DFT results

[r²SCAN] BaAg₂BSe₄ (I4̄2m, no. 121), (100) slab, 17.0 Å thick film: computed band-gap energy = 0.0 eV
[SCAN+rVV10] MnCo₂Ge (Fm3̄m, no. 225), Fe(Co), substitution level 1/16: density of states within about 0.4 eV of the Fermi energy = 0.382 states/eV per atom, spin polarisation in the vicinity of the Fermi level = 71.18 %, total magnetic moment per cell = 39.1 μ_B, max. atomic spin moment ms = 3.192 μ_B
[OFR2] Ag₅InSn (C2/c, no. 15), Al(In), substitution level 1/4: density of states within about 0.4 eV of the Fermi energy = 0.263 states/eV per atom
[PBEsol] La2Ni2Ga (Cmmm), neutral Ni-on-Ga antisite, 30-atom cell, from the pure elements: E_f = 1.2 eV
[r2SCAN+SOC] Ti6PdBi (Pm-3), Pb substituting for Bi, 1 in 4: ΔE_sub = 0.0 eV
[r²SCAN] Sn₂HgS₃ (I4/mmm, no. 139): a = 3.985 angstrom, unit cell dimension c = 17.54 angstrom
[HSE06] Ir₂BiSbSe₂ (P2₁, no. 4): median of the optical transition energies = 4.149 eV, enthalpy of mixing ΔH_mix from the P213 end members IrBiSe and IrSbSe = 5.967 meV atom⁻¹
[PBEsol] ullmannite-type IrSbSe: computed minimum vertical band gap = 1.351 eV
[vdW-DF3-opt2] HfNb₂C₂ (C2/m, no. 12), Na(Hf), substitution level 1/7 (remark: doubtful: it includes the strain energy of another functional's geometry): ΔE_sub = 4.5 eV
[r²SCAN] MgFeSn₂O₆ (R3, no. 146), neutral Sn(Fe), 40-atom supercell: spin polarisation in the vicinity of the Fermi level = -90.71 %, total magnetic moment per cell = 12 μ_B, max. atomic spin moment ms = 3.510 μ_B
[LDA+SOC] V (Im3̄m, no. 229), Pb(V), substitution level 1/54 (remark: doubtful): ΔE_sub = 0.7 eV
[PBEsol] RuIr₂NiAl₄ (P4mm, no. 99) (remark: without LO-TO splitting): ω_max(Γ) = 439 1/cm
[LDA] GaAl₅PAs₅ (R3, no. 146), neutral V(Al) (site 3 of 3), 24 atoms per supercell, pure elements as reference: E_f = 4.2 eV
[r²SCAN] Pd4Cu3Sn2 (C2/m), (001) surface, 15.9 Å film: density of states within about 0.2 eV of the Fermi energy = 0.382 states/eV per atom
[PET-OMat-S+D3(BJ) (machine-learned potential)] BaPdSeS (P2₁/m, no. 11): bulk modulus B = 42 GPa
[PBEsol] SrTi₂Nb₂O₆ (Cmmm, no. 65), Cl(O) (3-fold site), substitution level 1/18: ΔE_sub = 3.0 eV
[PET-MAD-S 1.6 (machine-learned potential)] Pd₅Au₃ (Cmmm, no. 65): θD from elastic constants = 212.1 K
[PBEsol] Nb₂VAu (P4/mmm, no. 123): bulk modulus B = 193 GPa
[HISS] Sr2CN2F2 (P-3m1), (10-11) surface, 9.6 Å film: IP = 5.8 eV
[HSE06+D3(BJ)] Pt₃TeS₂Se₃ (P3m1, no. 156), neutral V(Pt) (next to 3 Se and 3 Te), 36-atom supercell: density of states within about 0.4 eV of the Fermi energy = 0.136 states/eV per atom
[r²SCAN] wolframite-type ScTaO₄, Hf(Ta), substitution level 1/4: a = 4.834 angstrom, b lattice parameter = 5.702 angstrom, unit cell dimension c = 5.155 angstrom, mean dopant-site bond length (CN = 6) = 2.087 angstrom, lattice volume change on a per-atom basis = 1.657 %
[SOGGA11-X] K2TiBr4I2 (C2/m), Zr substituting for Ti, 1 in 4: computed maximum gap around the Fermi energy = 4.259 eV, computed ε(lowest unoccupied) − ε(highest occupied) = 4.259 eV
[r²SCAN] HfSiO₄ (I4₁/amd, no. 141), Ru(Hf), substitution level 1/8: total magnetic moment per cell = 4 μ_B, max. atomic spin moment ms = 2.615 μ_B
[PET-OMAD-S (machine-learned potential)] fcc Pt, Mo(Pt), substitution level 1/27: ΔE_sub = -1.9 eV